Computed values

Calculations on Sc2Nb2SnC3 (P63/mmc) with DFT-PBEsol yield a shear modulus μ of 115 GPa and an elastic modulus of 281 GPa.